First-principles data

Q: What does LDA give for Ni (Fm-3m)?
A: The orbital moment of the most magnetic element is 0.045 μB.

Q: What does r²SCAN give for Zn3Hg2Se4Te (Imm2)?
A: The lattice constant a is 4.186 Å, the lattice constant b is 4.206 Å, the lattice constant c is 30.06 Å, the density is 6.530 g/cm³ and the mean distance to the nearest neighbour is 2.551 Å.

Q: What does LDA (VWN) give for Ni2PdPtMn2 (P4/mmm)?
A: The net magnetic moment is 1.46 μB/atom.

Task: estimate the PET-OMat-S (machine-learned potential) result for VZr2HfN4 (Cm) (-1.5% uniaxial strain along [100]).
Answer: volume 11.2 Å³/atom

Q: What does LDA give for Mg3Cd2ZnTe6 (P-4m2)?
A: The mean electron effective mass is 0.12 m_e.

Task: estimate the SG4 result for TaSiNi12Ga2 (I4/mmm).
Answer: density of states within about 0.4 eV of the Fermi level 0.764 states/eV per atom

Q: What does GGA-PBEsol give for PtRuTi4 (P4/mmm)?
A: The density of states within about 0.2 eV of the Fermi level is 0.631 states/eV per atom.

Task: estimate the r2SCAN+D3(BJ) result for Ga5InTe3Se3 (Cm) (at 1 GPa).
Answer: volume 27.4 Å³/atom

Q: What does SevenNet-0 (machine-learned potential) give for TaHf3S2Se4Te2 (P3m1) (remark: doubtful: it includes the strain energy of another functional's geometry)?
A: The formation energy is -1.07 eV/atom.

Q: What does GGA-PBEsol give for Fe6InSi (R-3m)?
A: The net magnetic moment is 1.39 μB/atom.

Q: What does MACE-MPA-0 (machine-learned potential) give for Mg2ZrPbO6 (R3)?
A: The volume is 12.3 Å³/atom.

Q: What does HSE give for Cr2ScB6 (P6/mmm)?
A: The formation energy is -0.48 eV/atom.

Task: estimate the HSE12s result for Nb3Mo5 (P4/mmm).
Answer: calculated band gap 0.00 eV

Q: What does GGA-PBEsol give for CoFeCaC2 (I-4m2)?
A: The volume is 11.3 Å³/atom.

Task: estimate the HSEsol result for VNaCs2ClF5 (I4mm) (spins alternating (110) planes).
Answer: calculated band gap 3.48 eV

Task: estimate the LDA result for Au2Ag2Pt (Cm) (remark: doubtful: it includes the strain energy of another functional's geometry).
Answer: formation energy 0.01 eV/atom